free-standing (100) slab of polar orthorhombic (Pca21) Hf0.5Zr0.5O2 with 6 cation layers, c as the polar axis, Hf and Zr alternating plane by plane, 1 O removed from each face of the 26 Å² slab cell with 2 Cl added for each one / one-shot HSE06 on r²SCAN+rVV10 orbitals and geometries (remark: not checked against measurements) / surface energy per unit area (mean of both faces, relative to the crystal and free HCl and H2O at 0 K): 1.0 J/m² / E_form referenced to monoclinic P21/c bulk and free molecular HCl and H2O at 0 K: 341.6 meV per cation / parent bulk phase energy with the monoclinic (P21/c) bulk set to zero: 66.1 meV per cation / formation energy of the Cl-substituted slab from the clean slab and HCl with loss of H2O, per O replaced by 2 Cl (negative if favourable): -0.657 eV / Δ(E_vac − E_VBM) relative to the bare film (bulk VBM, mean of the two faces): 1.27 eV
unsupported 6-cation-layer HfO2 (001) slab cleaved from the antipolar Pbca phase, indices in the a, b, c = 10.0, 5.2, 5.0 Å setting, adsorbate-free / r²SCAN+rVV10 (remark: not checked against measurements) / surface energy per unit area (mean of both faces): 2.2 J/m² / ΔE_tot w.r.t. the bulk P21/c phase: 622.0 meV per cation / parent bulk phase energy with the monoclinic (P21/c) bulk set to zero: 24.0 meV per cation / size of the vacuum-level shift from one face to the other: 0.00 eV
substrate-free ZrO2 film 8 cation layers thick, cut parallel to the (112) plane of the tetragonal P42/nmc crystal, Miller indices referred to a 3.6 × 3.6 × 5.2 Å cell, under -1.5% biaxial strain, clean surfaces / HSE06 on r²SCAN+rVV10 geometries (remark: not checked against measurements) / surface energy per unit area (mean of both faces, relative to the equally strained crystal): 1.5 J/m² / formation energy from unstrained monoclinic (P21/c) bulk: 538.5 meV per cation / ΔE_bulk of the parent crystal at the same strain vs. the strain-free m-phase (P21/c): 106.5 meV per cation / size of the vacuum-level shift from one face to the other: 0.00 eV